Simulation summary

Crystal, Space group, System, Functional, Remark, Result
c-In₂O₃, -, "silver atom occupying an indium lattice site, on the In site with 6 O neighbours at a mean 2.18 Å, net spin 1 μB at charge +1 and 0 μB at charge 0, in a metastable form at charge 0", HISS, this method missed its lab check, (0/+) CTL above the VBM 1.24 eV; (0/+) CTL below the CBM 2.31 eV
bimolecular oxidative-addition reaction between PtCl₂(CO)₂(g) and GeH₄(g) producing PtH(GeH₃)Cl₂(CO)₂(g), -, -, ωB97M-V//ωB97X-D3(BJ), this method missed its lab check on activation energies, activation enthalpy at 298 K relative to the separated reactants on the singlet surface 75.3 kJ/mol
an N vacancy near the interface of Si2N2O on Si(001), -, "2.4 Å into the amorphous Si2N2O from interface 1, at a site bonded to 3 Si, Fermi level at the VBM of Si, against N2 molecules", DFT-r2SCAN, one site in one model; not checked against measurements, E^f (q = 0) 4.19 eV; E^f (q = -1) 4.77 eV
Zr, P63/mmc, dissolved Ge, PBEsol on r2SCAN geometries, the same calculation in r2SCAN missed its lab check on differences between solutes, "Q_vac (equilibrium, from the most stable site) 3.13 eV"
α-Al₂O₃, R3̄c, "carbon–calcium defect pair (C(O)–Ca(Al)), charge +1, atom: C with 2 O at 1.51 to 1.56 Å, 2 Al at 1.92 to 1.93 Å and 1 Ca at 2.46 Å, part of the defect", PBEsol ΔSCF on r2SCAN geometries, "such values missed their lab check; less sure, as charge may have moved towards the hole", C 1s binding energy minus that of carbon substituting for aluminum in charge state +1 -5.38 eV
α-AlF3, R-3c, Nb on Al's site, DFT-r2SCAN, -, QTAIM charge of the Nb atom with the defect in the +2 charge state 3.23 e; QTAIM charge of the Nb atom with the defect in the +1 charge state 2.80 e; QTAIM charge of the Nb atom with the defect in the 0 charge state 2.28 e; QTAIM charge of the Nb atom with the defect in the -1 charge state 1.66 e
a-HfO₂ with F coverage of 6.7 nm⁻², -, "O atom (bonded to H and O, and to Hf of the surface; donating an H bond to F; one of 2 alike) of intact adsorbed H2O2, coverage 0.84 per nm²", r2SCAN ΔSCF on r2SCAN+rVV10 geometries, "its lab check passed, but had no case like this; one small patch, and a learned potential made the glass; the surface is metastable, as it has a lower form; a bond of the surface opens", "O 1s core-level shift excluding final-state screening, relative to the same line of the substrate 3.76 eV"
"bare tetragonal SrTiO3(001), SrO-ended", -, "ordered monolayer of the phosphonic acid C4H11O3P (R-PO(OH)2 → RPO3H* + H*, R = butyl, H* on a surface anion), 3.3 molecules per nm², 1 per cell", rev-vdW-DF2, "this kind of calculation missed its lab check; such changes were mostly too negative; protons moved, so the layer isn't quite the equation's product", Φ_coated − Φ_uncoated (step in E_vac at zero band bending) 2.69 eV